{"formula": "H-covered Si(001)-(2×1) with unrebonded SB step edges, apart from the reacting sites", "case": "reaction SnH4(g) → SnH3* + H* (dissociative adsorption) at two neighbouring atoms of a step's edge (bare Si and bare Si), 4.73 nm² cell", "xc": "rev-vdW-DF2//r2SCAN+rVV10", "remark": "r2SCAN+rVV10 missed its lab check on barriers; a barrierless path may exist; a spin crossing wasn't calculated; its electronic state is in doubt", "transition-state energy relative to the adsorbed state [eV]": -0.03, "transition-state energy relative to the separated reactants [eV]": -0.27, "activation energy of the reverse reaction [eV]": 2.31, "overall reaction barrier, maximum energy rise from any state to a subsequent state [eV]": 0.00}
{"formula": "amorphous SiO2 with 4.1 OH per nm²", "case": "reaction C2H5O* + H2O → EtOH + OH* at a full inhibitor layer of ethanol (bound by EtOH + OH* → C2H5O* + H2O; 3.4 per nm²), 1.45 nm² cell", "xc": "ωB97M-V//r2SCAN+rVV10", "remark": "r2SCAN+rVV10 missed its lab check on layers' densities and losses; a lower path may exist; one patch of a glass that a learned potential made; the slab has a lower form", "ΔE‡ (from the adsorbed state) [eV]": 1.61, "transition-state energy relative to the separated reactants [eV]": 1.06}
{"formula": "H-covered Si(001)-2×1", "case": "reaction SiHCl3(g) + H* → SiHCl2* + HCl(g) (exchange with a surface group; the two bonds swap partners) at a surface Ge atom next to Si, 2.36 nm² cell", "xc": "ωB97M-V//r2SCAN+rVV10 with a CCSD(T) cluster correction", "remark": "not checked against measurements", "transition-state energy relative to the adsorbed state [eV]": 2.00, "transition-state energy relative to the separated reactants [eV]": 1.67, "energy barrier of the reverse surface reaction, from adsorbed products [eV]": 1.47, "overall energy barrier including desorption (largest rise from any state to a later one) [eV]": 2.00}
{"formula": "otherwise H-covered Ge(001)-2×1", "case": "reaction SiH3* + H* → SiH2* + H2(g) (elimination from an adsorbed fragment; the group's H leaves with the other site's H) at neighbouring atoms of two dimers in one row (Ge-SiH3 and Ge-H), 2.56 nm² cell", "xc": "HSE06-D3(BJ)//r2SCAN+rVV10", "remark": "not checked against measurements; may be too high, as the path was followed without spin", "barrier height [eV]": 2.46}